Simulation summary

crystal  space group  method  E(VB) − E(VB−1) [eV]
orthorhombic Bi4O4Se3  Amm2  r2SCAN  0.78
tetragonal Na2AgPSe4  I-4  r2SCAN+rVV10  0.54
triclinic C13H13F2NO5  P-1  r2SCAN+rVV10  0.03
K2HgSnS4  C2  r2SCAN+rVV10  0.30
monoclinic CsRbAg2HfSe4  P2  r2SCAN+rVV10  0.15
orthorhombic GaOF  Fddd  r2SCAN  0.20
Cs2MgCdBr6  R-3m  r2SCAN+rVV10  0.01
rhombohedral CaHgO2  R-3m  r2SCAN  0.00
rhombohedral CdHf(BO3)2  R-3  r2SCAN  0.51
monoclinic RbIF4  C2/c  r2SCAN  0.00
monoclinic C12H8O4  C2/c  r2SCAN+rVV10  0.43
rhombohedral Li2PdTeO6  R3  r2SCAN  0.07
Ca2PbSnTe4  I4/mmm  r2SCAN+rVV10  0.60
monoclinic CuC4ONH7Cl  C2/m  r2SCAN+rVV10  0.20
cubic RbAt  Fm-3m  r2SCAN+rVV10  0.00
orthorhombic Rb4P2Se6·4H2O  Pnnm  r2SCAN  0.00